DFT results

amorphous SiO2 with 4.1 OH per nm², reaction O-H* + Ru(PhEt)(Et-chd) → O-Ru(PhEt)(Et-chd·H)* (Ru(PhEt)(Et-chd) = (1-ethyl-1,4-cyclohexadiene)(ethylbenzene)ruthenium) at a full inhibitor layer of (dimethylamino)trimethylsilane (bound by SiMe3(NMe2) + H* → SiC3H9* + C2H7N; 2.8 per nm²), 1.45 nm² cell, gas at 10 Pa | transition-state theory on ωB97M-V//r²SCAN+rVV10 (remark: not checked against measurements; a higher saddle may lie on the way; a spectator ligand has slipped on or left its metal; an unconfirmed saddle; one patch of a glass that a learned potential made; the slab has a lower form; with estimated vibrations) | log10 of the backward rate constant (s⁻¹) at 250 °C 4.2
a-Si<sub>3</sub>N<sub>4</sub> with 4.3 NH<sub>2</sub>/nm² and 4.3 NH/nm², reaction N-H* + Mo(NMe2)4 → N-Mo(NMe2)3* + HNMe2 (Mo(NMe2)4 = tetrakis(dimethylamido)molybdenum) at a full inhibitor layer of acetic acid (bound by AcOH + NH2* → C2H3O2* + NH3; 4.3 per nm²), A = 1.16 nm², P = 10 Pa | transition-state theory on rev-vdW-DF2//r²SCAN+rVV10 (remark: not checked against measurements; its edge-sharing tetrahedra may be unusually reactive; its electronic state is in doubt; one patch of a glass that a learned potential made; the slab has a lower form; with estimated vibrations) | log10 of the backward rate constant (s⁻¹) at 250 °C 10.1
bare Ru(0001), reaction MoO2Cl2 → MoO2Cl2* (between the inhibitors) at a full inhibitor layer of bis(dimethylamino)dimethylsilane (bound by SiMe2(NMe2)2 → SiC6H17N2* + ½ H2; 1.9 per nm²), 1.57 nm² cell, gas at 10 Pa | transition-state theory on r²SCAN+rVV10 (remark: not checked against measurements; from a constrained structure, not a true saddle; the inhibitors move aside, over an unknown barrier; the top may be a constrained point on the way into the layer; with estimated vibrations) | log10 of the backward rate constant (s⁻¹) at 400 °C -2.3 | log10 of the reactive sticking probability at 400 °C 0.0
clean TiN(100) surface, reaction [C5H7O2]* + Zr(NMe2)4 → NMe2* + [C5H7O2]Zr(NMe2)3* (Zr(NMe2)4 = tetrakis(dimethylamido)zirconium) at a full inhibitor layer of acetylacetone (enol) (bound by Hacac → C5H7O2* + ½ H2; 3.4 per nm²), less one molecule per cell,, A = 1.78 nm², P = 10 Pa | transition-state theory on rev-vdW-DF2//r²SCAN+rVV10 (remark: not checked against measurements; other bonds change too; with estimated vibrations) | log10 of the backward rate constant (s⁻¹) at 250 °C 2.6